First-principles data

[the study of adsorption in the RPA (on RPBE's orbitals and structures)] Pt-Cu compound Pt3Cu5 (P6_3/mmc), (0001) slab, sites: 2: RPA energy of atop CO relative to its most stable non-atop site = 0.27 eV
[the study of adsorption in the RPA (on RPBE's orbitals and structures)] La-Ir-Zn compound LaIr2Zn2 (P4/mmm), (111) slab: RPA energy of atop CO relative to its most stable non-atop site = -0.03 eV
[the study of adsorption in the RPA (on RPBE's orbitals and structures)] ordered IrGa0.5Al0.5 (P4/mmm), (111) slab, sites: 2: RPA energy of atop CO relative to its most stable non-atop site = -0.59 eV